First-principles data

With r2SCAN+rVV10, we obtain for ZnCa (Cmcm, no. 63) a ρ_calc of 3.40 g cm⁻³, an energy relative to the most stable decomposition products of 0 meV per atom, a cohesion energy of 2.18 eV per atom and a DOS at E_F of 0.75 per eV per atom. Experiment gives it a density of 3.23 g/cm³ (CrB type, X-ray density, X-ray diffraction). Calculations on NaSbSe2 (C2/c) with r2SCAN yield a ρ_calc of 4.59 g cm⁻³, an energy relative to the most stable decomposition products of -57 meV per atom and a cohesion energy of 2.93 eV per atom. As measured, NaSbSe2 (β, NaCl type, high-temperature modification, Fm-3m) has a density of 4.73 g/cm³ (X-ray density). Calculations on AlAuLu (P-62m, no. 189) with r2SCAN yield a ρ_calc of 11.16 g cm⁻³, an energy relative to the most stable decomposition products of -82 meV per atom, a cohesion energy of 4.63 eV per atom and a DOS at E_F of 0.48 per eV per atom. With r2SCAN+U, we obtain for Fe2BiCsO5 (P2/c, no. 13) a ρ_calc of 6.23 g cm⁻³.